First-principles data

Pt₂Si in I4/mmm, no. 139 by PBEsol+SOC -> density of states within about 0.4 eV of the Fermi energy 0.291 states/eV per atom
HfTi₅C₃ in C2/m, no. 12, scandium atom occupying a hafnium lattice site (ScHf), 1 in 4 by r2SCAN+SOC -> density of states within about 0.4 eV of the Fermi energy 0.627 states/eV per atom
AuCu₃Al₂ in C2/c, no. 15, mercury atom occupying a gold lattice site (HgAu), 1 in 8 by r²SCAN -> density of states within about 0.4 eV of the Fermi energy 0.217 states/eV per atom
Sr2CaYMg8Pt4 in Cm by AM05 -> density of states within about 0.4 eV of the Fermi energy 0.547 states/eV per atom
Hf₄Cr₂CN₅ in P-3m1, no. 164 by r²SCAN -> density of states within about 0.4 eV of the Fermi energy 0.250 states/eV per atom, spin polarization near the Fermi level -13.65 %, highest spin moment of any atom 2.507 μB
TiNiAl₂ in P3m1, no. 156, neutral oxygen at an interstitial site (Oᵢ), 36-atom cell by PBEsol -> density of states within about 0.4 eV of the Fermi energy 0.661 states/eV per atom
ordered W₀.₅Mo₀.₅Pt in Pm, no. 6, rhenium atom occupying a molybdenum lattice site (ReMo) (next to 2 Mo, 8 Pt and 2 W), 1 in 8 by r2SCAN+SOC -> density of states within about 0.4 eV of the Fermi energy 0.725 states/eV per atom
Sn2SiGe2 in Cm, P substituting for Ge (next to 1 Ge, 1 Si and 2 Sn), 25% P by r²SCAN -> density of states within about 0.4 eV of the Fermi energy 0.237 states/eV per atom